Q: What does rev-vdW-DF2 with spin-orbit coupling give for monolayer PtSe2 on a polar monolayer of α-In2Se3-type Al2Se3 (1×1 on 1×1 cells, the polar layer strained to fit, the polar layer's dipole towards PtSe2, which lies on its fourfold side) (remark: not checked against measurements)?
A: The conduction band edge of PtSe2 relative to the vacuum below the polar layer is -6.091 eV.